First-principles data

GaN, Rh dopant on a Ga site, overall spin moment 1 μB when the defect charge is +1, 2 μB when it is 0 by r2SCAN meta-GGA => mass-weighted lattice relaxation ΔQ between the +1 and 0 charge states 1.41 amu^½ Å, ΔR_max between charge states +1 and 0 0.14 Å
S + Zr system (two neutral atoms in free space), different orbitals for different spins, lowest state found by scalar-relativistic LDA (remark: unlike r2SCAN's) => net number of unpaired electrons at 1.1 Å 2, net number of unpaired electrons at 1.2 Å 2, net number of unpaired electrons at 1.3 Å 2, net number of unpaired electrons at 1.4 Å 0.00, net number of unpaired electrons at 1.5 Å 0.00, net number of unpaired electrons at 1.6 Å 0.00
amorphous-phase InGaZnO4, Zn atom (bonded to 4 O; 2.48 Å from the defect) at interstitial H (charge +1; as a hydroxyl; nearest metals Zn at 2.4 Å, Zn at 2.5 Å, Zn at 2.5 Å, In at 2.7 Å and Ga at 2.9 Å) by HSE06 on r²SCAN geometries (remark: such values missed their lab check; a learned potential made the glass) => ⁶⁷Zn NMR quadrupolar coupling parameter C_Q -27.0 MHz
gas-phase reaction Hf(iPr)4 → HfH(iPr)3 + propene by CCSD(T)//PBE0-D3(BJ) (remark: not checked against measurements; the saddle lies below the separated products) => ΔH^‡(298 K), single step 108.0 kJ mol⁻¹
Ruddlesden-Popper phase Sr2ZrO4, P42/ncm film, (001) orientation, biaxial strain of +2%, a ≤ b along the ideal Ruddlesden-Popper axes by DFT-LDA (remark: not checked against measurements) => a-axis lattice constant 4.188 Å, lattice parameter b 4.188 Å, unit-cell edge length c 12.081 Å, volume per formula unit 105.95 Å³, mean octahedron–anion–octahedron bond angle 169.5 degrees
a C dangling bond (backed by three Si) near the interface of SiO2 on the polar faces of 4H-SiC (model 3), 0.8 Å into the 4H-SiC from interface 2, the C face, (000-1), of 4H-SiC against SiO2, total charge 0, reaction: C• + H2 → C-H + H by RPBE (remark: one path at one site in one model; the same calculation in HSE06 missed its lab check) => forward activation energy 0.62 eV, E_a,rev 0.40 eV, total-energy change from initial to final state 0.22 eV
TaSi2 (space group P6222), interstitial Ti by PBEsol on r²SCAN geometries (remark: not checked against measurements) => Ti defect formation energy (reference: elemental bulk Ti) 4.58 eV
Li atom inserted into amorphous Ta3N5, charge state +1, averaged over cells by RPA on r²SCAN's orbitals (remark: not checked against measurements; a learned potential made the glass; a lower path may be missing; from 1 of 2 cells) => correction to the r2SCAN barrier for migrating 10 Å from the lowest-energy site -0.06 eV
diamond (C), substitutional Se, charge state +2, free-carrier scattering neglected by r²SCAN + T-matrix and Boltzmann transport (remark: this method missed its lab check on dopants that give free carriers) => lattice thermal conductivity (LTC) with 1 × 10^17 defects/cm^3 at T = 300 K 2320 W m⁻¹ K⁻¹, 300 K lattice thermal conductivity at a defect density of 1E18 cm-3 2150 W m⁻¹ K⁻¹, κ_L at 300 K with 1 × 10¹⁹ defects/cm³ 1510 W m⁻¹ K⁻¹, k_ph (300 K, defect conc. 1e20 cm⁻³) 575 W m⁻¹ K⁻¹
BN (space group F-43m), H–vacancy defect pair (H(i)–V(N)), charge state 0 by r2SCAN meta-GGA (remark: such values missed their lab check) => initial-state N 1s BE shift vs. the perfect crystal (avg. of 3 atoms, 2.4 Å from defect center) -0.30 eV, initial-state N 1s BE shift vs. the perfect crystal (avg. of 6 atoms, 2.5 Å from defect center) 0.20 eV, initial-state N 1s BE shift vs. the perfect crystal (avg. of 2 atoms, 2.9 Å from defect center) 0.05 eV
amorphous In-Ga-Zn oxide (In:Ga:Zn = 2:1:3), O atom (bonded to 1 In, 1 Ga and 2 Zn; to 2 In and 2 Zn without the defect; 2.79 Å from the defect) at an O vacancy (charge +2; the missing O was bonded to 1 In and 2 Zn; nearest metals Zn at 2.2 Å, Zn at 2.3 Å, In at 2.4 Å, Zn at 3.1 Å and In at 3.1 Å) by LAK on r²SCAN geometries (remark: such values missed their lab check; a learned potential made the glass) => C_Q (e²qQ/h) of ¹⁷O -2.56 MHz
amorphous SiO2 with one OH group to six Si (modelled as Si36O75H6), reaction Si-O + NH3 → Si-NH2 + H-O of one molecule with one Si-O bond, at one 1.62 Å bond picked as typical, with the attacked Si bonded to 4 O, and the leaving O to 2 Si at an angle of 137° to the bond by transition-state theory on r²SCAN+rVV10 (remark: not checked against measurements; the glass is a bond-switching model; no tunnelling or back reaction) => log10 of the frequency factor in s⁻¹ at 900 °C, zero-point term included 11.5
C2H2 on Hf/N-terminated HfN(100) by rev-vdW-DF2 (remark: the program warned about an electronic state) => ΔE_ZPE,ads 0.04 eV, net Bader charge of the adsorbate -1.15 e, adsorbate-induced work function change, one adsorbate per 1.03 nm² 0.61 eV, highest harmonic vibrational frequency of the adsorbate 2873 cm-1
clean Cu(111) vs. amorphous SiO2 with 4.1 OH/nm², initial uptake of MoCl5 after the inhibitor trimethoxy(propyl)silane (100 Pa; a layer with a one-molecule gap in each cell wherever it stays), precursor partial pressure 10 Pa by transition-state theory on r²SCAN+rVV10 (no better than guessing on published processes) (remark: this method missed its lab check on sticking probabilities; first steps on ideal surfaces, not a film's selectivity; one patch of a glass that a learned potential made; the slab has a lower form; this approach missed its lab check on selectivity; uptake on Cu(111) may be too high; uptake on SiO2 may be too low) => log10 of the uptake selectivity for Cu(111) over SiO2 (ratio of rates) at 250 °C 1.0, log10 of the uptake selectivity for Cu(111) over SiO2 (ratio of rates) at 400 °C 1.8, log10 of the uptake selectivity for Cu(111) over SiO2 (ratio of rates) at 550 °C 2.2
the gas-phase dissociative ionization e⁻ + Ta(O)Me3 → Ta(O)Me2 + CH3⁺ + 2 e⁻ by ωB97M-V//ωB97X-D3(BJ) (remark: not checked against measurements) => thermodynamic threshold energy at 0 K 13.26 eV
initially bare W(110), after adsorbing 28.3 H per nm², 0.85 nm² cell by r²SCAN+rVV10 => q_H from Bader charge analysis, averaged over added H with 2 W in the first coordination shell -0.27 e, mean H-W bond length for added H bonded to 2 W 1.864 Å
pristine Mo(110), Si atom (bonded to 4 Mo of the surface) of reacted SiCl2 (split into Si (on Mo) and 2 × Cl (on Mo)), 0.89 nm⁻² coverage by r²SCAN ΔSCF on r²SCAN+rVV10 geometries (remark: its lab check passed, but had no case like this; other products may be lower) => Si 2p3/2 core-level binding energy relative to E_F (calibrated against one experimental peak) 98.08 eV
the gas-phase dissociation SiBrI2 → SiBrI + I by PBE0-D3(BJ)//ωB97X-D3(BJ) (remark: not checked against measurements) => D_0 1.72 eV
amorphous-phase Ga2O3, Ga atom (neighbours O at 1.87, 1.92, 1.92 and 1.92 Å; nearest metal Ga at 2.77 Å; 1.81 Å from the defect) at an O vacancy (charge +1; the missing O was bonded to 3 Ga; nearest metals Ga at 1.5 Å, Ga at 1.8 Å, Ga at 2.3 Å, Ga at 3.2 Å and Ga at 3.3 Å) by r2SCAN meta-GGA (remark: a learned potential made the glass; this form is never the stable one in HSE06) => local s spin magnetization inside the PAW sphere 0.040 electrons, on-site p spin magnetisation within the PAW radius 0.069 electrons, d-orbital spin population in the atom's PAW sphere 0.017 electrons
clean Al(110) surface after uptake of 8.9 S atoms/nm², reaction S(g) → S(surface), 0.90 nm² surface cell by RPBE//r²SCAN+rVV10 (remark: r2SCAN+rVV10 missed its lab check; a rebuilt layer, which a real surface needn't reach) => average reaction energy from zero to this coverage -4.48 eV
amorphous indium gallium zinc oxide with an atomic ratio of In:Ga:Zn = 2:1:2, Zn atom (bonded to 3 O and 1 H; to 4 O without the defect; 1.66 Å from the defect) at an O vacancy holding one H (charge -1; as H on metal; the missing O was bonded to 1 In, 1 Ga and 1 Zn; nearest metals Ga at 1.8 Å, Zn at 2.0 Å, In at 2.5 Å, Zn at 3.0 Å and Zn at 3.3 Å) by r2SCAN meta-GGA (remark: such values missed their lab check; a learned potential made the glass; it may ionize in a larger cell; metals trap two of the electrons, and in HSE06 such forms are almost never as stable as charge +1; includes a lasting rearrangement of the glass) => ⁶⁷Zn NMR quadrupolar coupling parameter C_Q -19.2 MHz, EFG asymmetry parameter η 0.72
gas-phase dissociative ionization e⁻ + Mo(OMe) → Mo + OCH3⁺ (rearranged) + 2 e⁻ by PBE0-D3(BJ)//ωB97X-D3(BJ) (remark: not checked against measurements) => thermodynamic threshold energy at 0 K 10.24 eV
the aqueous oxidation of the Ge-Ge bond of Ge(OH)3-GeH3 (a cluster model of germanium) by HO2⁻, 3 further explicit waters, etchant at 1 mol/L, multistep oxidation by ωB97M-V/SMD//B3LYP-D4 (remark: this method missed its lab check) => relative electronic energy of the pre-reactive complex (separated reactants set to zero) -60.3 kJ mol⁻¹, electronic energy of transition state 1 (germanium–oxygen bond formation) referenced to the infinitely separated reactants -46.6 kJ mol⁻¹, electronic energy of the intermediate adduct with respect to the isolated reactants -67.1 kJ mol⁻¹, ΔE_elec of the product complex vs. separated reactants -437.3 kJ mol⁻¹
gas-phase dissociative ionization e⁻ + SnMe3(CH2SiMe3) → SnMe2(CH2SiMe3)⁺ + CH3 + 2 e⁻ by PBE0-D3(BJ)//ωB97X-D3(BJ) (remark: not checked against measurements) => thermodynamic threshold energy at 0 K 8.82 eV
gas-phase dissociative ionization e⁻ + nPrCHO → CH2CH2CHO + CH3⁺ + 2 e⁻, parent molecule: butanal by PBE0-D3(BJ)//ωB97X-D3(BJ) => thermodynamic threshold energy at 0 K 13.66 eV
bare Cu(111) surface, reaction C6H4N3* + H2O → benzotriazole + OH* at a full inhibitor layer of benzotriazole (bound by benzotriazole → C6H4N3* + ½ H2; 4.7 per nm²), 1.48 nm² supercell by RPBE//r²SCAN+rVV10 (remark: r2SCAN+rVV10 missed its lab check on layers' densities and losses; includes a rearrangement of the surface) => activation barrier from the adsorbed state -0.02 eV
SiMe3(NMe2) adsorbed on TiN(111), with a full layer of O in the places of the next N, associative (non-dissociative) adsorption at 1.08 nm⁻² by r²SCAN+rVV10 (remark: not checked against measurements; an idealized termination; a bond of the surface opens) => adsorption energy (negative if bound) -1.30 eV
amorphous indium gallium zinc oxide with an atomic ratio of In:Ga:Zn = 4:2:3, In atom (bonded to 6 O; 3.06 Å from the defect) at interstitial H (charge -1; as H on metal; nearest metals In at 1.7 Å, In at 2.1 Å, Zn at 2.9 Å, Ga at 3.0 Å and In at 3.1 Å) by r2SCAN meta-GGA (remark: not checked against measurements; a learned potential made the glass; usually not the lowest form at this charge; without the cell's charged background, about 0.2 eV higher per unit of positive charge; with the core hole its sign may differ) => initial-state In 1s core-level binding energy shift relative to the In average in the defect-free film -0.78 eV, initial-state contribution to the In 1s binding energy shift, referenced to the same atom with no defect present 0.00 eV
the gas-phase dissociative ionization e⁻ + Ti(SiMe3)Cl3 → Ti(SiMe3)Cl2 + Cl⁺ + 2 e⁻ by B2GP-PLYP-D3(BJ)//ωB97X-D3(BJ) (remark: not checked against measurements) => thermodynamic threshold energy at 0 K 17.53 eV
P42/mnm phase of SnO2 containing 1.1×10²¹ silicon atoms per cm³ in place of 4.17% of its tin atoms, periodic dopants in the neutral charge state, lattice vectors of the r2SCAN-relaxed undoped host, spin-orbit effects omitted by HSE06 on r²SCAN geometries (remark: not checked against measurements) => ratio of doped to pristine conduction band velocity where E_F would lie with one electron per dopant, corrected for the array's zone folding 0.99, conduction-band unfolding weight at the nominal Fermi energy for one electron per impurity 99 %, fraction of conduction-band weight on silicon at the level one electron per dopant would fill to 0.9 %, percentage contribution of the replaced atom to the undoped conduction band, at the level it would fill to if each dopant gave one electron 2.3 %
non-crystalline In-Zn oxide of metal composition In:Zn = 2:1, In atom (with a share of the trapped electrons; neighbours O at 2.15, 2.18 and 2.36 Å; H at 1.99 Å; nearest metal Zn at 2.87 Å; 1.85 Å from the defect) at an O vacancy holding one H (charge -1; as H on metal; the missing O was bonded to 3 In and 1 Zn; nearest metals In at 1.8 Å, In at 2.0 Å, Zn at 2.1 Å, In at 3.2 Å and In at 3.4 Å) by HSE06 ΔSCF on r²SCAN geometries (remark: not checked against measurements; a learned potential made the glass; it may ionize in a larger cell; metals trap two of the electrons, and in HSE06 such forms are almost never as stable as charge +1; includes a lasting rearrangement of the glass; without the cell's charged background, about 0.2 eV higher per unit of positive charge) => In 3d core-level binding energy shift relative to the In average in the defect-free film -0.51 eV
gaseous Mo(CO)(N2), name: carbonyl(dinitrogen)molybdenum by B2GP-PLYP-D3(BJ)//ωB97X-D3(BJ) (remark: not checked against measurements; a ground state's spin is unsure; spin-contaminated; an electronic state is unsure) => EA_v 0.38 eV